Calculated properties

1. Ir, substitutional palladium dopant ($\mathrm{Pd_{Ir}}$): DFT-PBEsol (remark: this method missed its lab check) relaxation volume ΔV$_{rel}$ 0.4 Å^3, formation energy sensitivity to equibiaxial tensile strain in the (111) plane, ∂E$_{form}$/∂ε -13 meV/%, strain coefficient of the formation energy for uniaxial stress along [100], tension positive -4 meV/%
2. hexagonal close-packed Ti, substitutional niobium dopant ($\mathrm{Nb_{Ti}}$): DFT-r2SCAN (remark: the same calculation in PBEsol missed its lab check) relaxation volume ΔV$_{rel}$ 1.2 Å^3, formation energy sensitivity to equibiaxial tensile strain in the (001) plane, ∂E$_{form}$/∂ε 6 meV/%, strain coefficient of the formation energy for uniaxial stress along [100], tension positive 2 meV/%
3. corundum (Al$_{2}$O$_{3}$), substitutional arsenic on the aluminum site ($\mathrm{As_{Al}}$), lowest formation energy configuration for each q: DD-r²SCAN (remark: not checked against measurements) relaxation volume ΔV$_{rel}$ of the -1 charge state, Fermi energy at the valence band edge 12.7 Å^3, relaxation volume at charge -1, Fermi level at the bottom of the conduction band 4.6 Å^3
4. bixbyite In$_{2}$O$_{3}$, fluorine–magnesium defect pair ($\mathrm{F_{O}}$–$\mathrm{Mg_{In}}$), lowest formation energy configuration for each q: DFT-r2SCAN (remark: not checked against measurements) relaxation volume ΔV$_{rel}$ of the 0 charge state -3.7 Å^3, (dE_f/dε_∥)_min over orientations, (001) biaxial strain, tension positive, q = 0 34 meV/%, biaxial strain coefficient of the defect formation energy ((001) plane, tensile positive), highest value over all orientations, charge state 0 43 meV/%, minimum ∂E$_{form}$/∂ε over orientations, uniaxial tension along [110] with lateral relaxation, charge state 0 7 meV/%, strain sensitivity of the defect formation energy under [110] uniaxial tensile stress, signed maximum over orientations (q = 0) 22 meV/%
5. 4H-SiC [P63mc], Se on C's site, in its lowest form at each charge: DD-r²SCAN (remark: not checked against measurements) relaxation volume ΔV$_{rel}$ of the +1 charge state, Fermi energy at the valence band edge 13.9 Å^3, relaxation volume at charge +1, Fermi level at the bottom of the conduction band 14.3 Å^3, change in formation energy per unit tensile biaxial strain in the (001) plane for charge state +1 with the Fermi level at the valence band maximum -411 meV/%, strain sensitivity of the defect formation energy under [100] uniaxial tensile stress, signed minimum over orientations (q = +1, Fermi level at VBM) -168 meV/%, max ∂E$_{form}$/∂ε for [100] uniaxial stress, tension positive, maximum taken over orientations, charge state q = +1, ε$_{F}$ = VBM -156 meV/%
6. Cu [Fm$\bar{3}$m, No. 225], substitutional tantalum dopant ($\mathrm{Ta_{Cu}}$): DFT-r2SCAN relaxation volume in a 216-site supercell 8.1 Å^3, d$_{min}$(defect–Cu) 2.59 Å, net atomic charge of the Ta defect atom from Bader analysis 1.17 e
7. C [Fd-3m], In on C's site, in its lowest form at each charge: DFT-HSE06 relaxation volume ΔV$_{rel}$ of the -1 charge state, Fermi energy at the valence band edge 16.3 Å^3, relaxation volume at charge -1, Fermi level at the bottom of the conduction band 15.4 Å^3, change in formation energy per unit tensile biaxial strain in the (001) plane for charge state -1 with the Fermi level at the valence band maximum -841 meV/%, first derivative of the defect formation energy with respect to tensile strain, [110] uniaxial stress, q = -1, Fermi level pinned at the top of the valence band -416 meV/%
8. B2 AlRu, substitutional indium on the ruthenium site ($\mathrm{In_{Ru}}$): DFT-PBEsol (remark: not checked against measurements) relaxation volume ΔV$_{rel}$ 7.7 Å^3, formation energy sensitivity to equibiaxial tensile strain in the (001) plane, ∂E$_{form}$/∂ε -110 meV/%, strain coefficient of the formation energy for uniaxial stress along [100], tension positive -37 meV/%
9. W, substitutional magnesium dopant ($\mathrm{Mg_{W}}$): DFT-PBEsol (remark: this method missed its lab check) relaxation volume ΔV$_{rel}$ 0.3 Å^3, formation energy sensitivity to equibiaxial tensile strain in the (110) plane, ∂E$_{form}$/∂ε -8 meV/%, strain coefficient of the formation energy for uniaxial stress along [100], tension positive -3 meV/%
10. zinc-blende GaAs [F-43m], interstitial Al, in the lowest form on its migration path: DFT-r2SCAN (remark: a rival form or path lies close; this method missed its lab check) relaxation volume ΔV$_{rel}$ of the +1 charge state, Fermi energy at the valence band edge 20.5 Å^3, relaxation volume at charge +1, Fermi level at the bottom of the conduction band 38.3 Å^3
11. argutite (GeO$_{2}$), substitutional manganese on the germanium site ($\mathrm{Mn_{Ge}}$), lowest formation energy configuration for each q: DFT-r2SCAN (remark: not checked against measurements) relaxation volume ΔV$_{rel}$ of the -1 charge state, Fermi energy at the valence band edge 5.8 Å^3, relaxation volume at charge -1, Fermi level at the bottom of the conduction band -2.4 Å^3
12. MgO, substitutional fluorine on the oxygen site ($\mathrm{F_{O}}$), lowest formation energy configuration for each q: DFT-HSE06 (remark: not checked against measurements) relaxation volume ΔV$_{rel}$ of the +1 charge state, Fermi energy at the valence band edge 2.0 Å^3, relaxation volume at charge +1, Fermi level at the bottom of the conduction band 12.4 Å^3, change in formation energy per unit tensile biaxial strain in the (001) plane for charge state +1 with the Fermi level at the valence band maximum -29 meV/%, first derivative of the defect formation energy with respect to tensile strain, [110] uniaxial stress, q = +1, Fermi level pinned at the top of the valence band -14 meV/%